* HCOOH adsorbate on ruthenium (10-15) with ethylbenzene preadsorbed at an areal density of 1.8 nm⁻², 1.69 nm² cell, PhEt: ethylbenzene: r²SCAN+rVV10//rev-vdW-DF2 (remark: the same calculation in rev-vdW-DF2 missed its lab check on clean surfaces; an adsorbed state may be short-lived) adsorption energy ΔE<sub>ads</sub> (exothermic negative) -1.48 eV
* pyridine adsorbed on Si(111), with one OH on each top Si atom, coverage 0.87 per nm², intact: RPBE-D3//r²SCAN+rVV10 (remark: not checked against measurements; an idealized termination) adsorbate binding energy E<sub>b</sub> (more negative = stronger binding) -0.66 eV
* H2O2 adsorbed on Mo(110) precovered with 4.5 N(CH3)2 per nm², 1.12 nm² cell: RPBE//rev-vdW-DF2 (remark: the same calculation in rev-vdW-DF2 missed its lab check on clean surfaces) adsorption energy ΔE<sub>ads</sub> (exothermic negative) 0.24 eV
* adsorbed IrF<sub>6</sub> on Ir(111) with preadsorbed C<sub>2</sub>H<sub>5</sub> at 4.8 per nm², supercell area of 1.03 nm²: rev-vdW-DF2 (remark: this method missed its lab check on clean surfaces) adsorption energy ΔE<sub>ads</sub> (exothermic negative) -2.38 eV, shift in adsorption energy vs. the clean surface (positive if weaker) -0.04 eV
* OH adsorbed on hydroxylated α-Al2O3(0001), with 5.1 terminal OH and 5.1 bridging OH per nm², coverage 0.73 per nm², intact: rev-vdW-DF2//r²SCAN+rVV10 (remark: not checked against measurements; the gap nearly closes, so it's sensitive to the cell and method; at best metastable, as a reacted form is lower in r2SCAN+rVV10; a bond of the surface opens) adsorbate binding energy E<sub>b</sub> (more negative = stronger binding) -1.61 eV
* SiCl<sub>2</sub>/Si-terminated Mo<sub>3</sub>Si(110) with an Cl precoverage of 4.4 nm⁻², supercell area of 1.35 nm²: RPBE//rev-vdW-DF2 (remark: the same calculation in rev-vdW-DF2 missed its lab check on clean surfaces) adsorption energy ΔE<sub>ads</sub> (exothermic negative) -1.62 eV, shift in adsorption energy vs. the clean surface (positive if weaker) 0.03 eV